Simulation summary

MgAlIn2 (I-4m2) (-3% biaxial strain in the (001) plane) was studied in DFT-r2SCAN, where its cell volume per atom equals 22 Å³ per atom.
Within DFT-r2SCAN, Cs₂Ag₂Si₃C (#25) is found to have a cell volume per atom of 45 Å³ per atom.
Within DFT-r2SCAN, Mg3TlN (Pm-3m) is found to have a DOS near E_F (about ±0.2 eV) of 0.265 states/eV per atom, a Voigt–Reuss–Hill shear modulus of 48.90 GPa, a VRH-averaged elastic modulus E of 121.4 GPa, a c11 of 122.2 GPa, a c12 of 56.37 GPa and a c44 of 63.75 GPa.
Within PET-OMAD-S (machine-learned potential), NaCaHgSb (#216) is found to have a formation energy of -0.6 eV per atom.